Computed values

Task: estimate the HSE06 result for C on O's site next to Ca on Ga's site in beta-Ga2O3 in C2/m (charge 0, spin 1/2, on the O site with 3 Ga at a mean 1.91 Å and the Ga site with 6 O at a mean 2.00 Å, about C1 symmetry, nucleus: Ca with 5 O at 2.16 to 2.34 Å and 1 C at 2.58 Å, part of the defect, 2.58 Å from the atom with the most spin).
Answer: CQ(⁴³Ca) -5.40 MHz, η_EFG 0.34, Voronoi spin population of the atom 0.039 electrons, integrated s spin density inside the atomic PAW sphere 0.008 electrons, integrated p spin density inside the atomic PAW sphere 0.004 electrons and Nd↑ − Nd↓ in the atom's PAW sphere 0.015 electrons

Q: What does HSE06 give for the point defect Ca(Ga) in gallium mononitride (charge 0, spin 1/2, about Cs symmetry, nucleus: Ca with 4 N at 2.20 to 2.26 Å, part of the defect, 2.26 Å from the atom with the most spin)?
A: The CQ(⁴³Ca) is -3.74 MHz, the η_EFG is 0.28, the Voronoi spin population of the atom is 0.042 electrons, the integrated s spin density inside the atomic PAW sphere is 0.004 electrons, the integrated p spin density inside the atomic PAW sphere is 0.011 electrons and the Nd↑ − Nd↓ in the atom's PAW sphere is 0.027 electrons.

Task: estimate the DD-PBE0 on HSE06 geometries result for a N(O)-Ca(Zr) pair in m-zirconium(IV) oxide (charge +2, spin 1/2, on the O site with 3 Zr at a mean 2.09 Å, about C1 symmetry, nucleus: Ca with 6 O at 2.17 to 2.37 Å and 1 N at 2.94 Å, part of the defect, 2.94 Å from the atom with the most spin).
Answer: CQ(⁴³Ca) -3.19 MHz and Voronoi spin population of the atom -0.001 electrons

Task: estimate the PBEsol on HSE06 geometries result for Ca on Al's site next to a vacancy of Al in alpha-Al2O3 in R-3c (charge -3, spin 1/2, about C1 symmetry, nucleus: Ca with 6 O at 2.07 to 2.35 Å, part of the defect, 2.07 Å from the atom with the most spin).
Answer: CQ(⁴³Ca) -3.74 MHz and Voronoi spin population of the atom 0.015 electrons